Simulation summary

Task: estimate the vdW-DF2 result for tricarbonyl(1,3-cyclohexadiene)ruthenium adsorbed on Mo(110), with half a layer of O in threefold hollows (2×1) (coverage 0.89 per nm², intact) (remark: at best metastable, as a reacted form is lower in r2SCAN+rVV10).
Answer: minimum C-Mo distance between adsorbate C and surface Mo 2.25 Å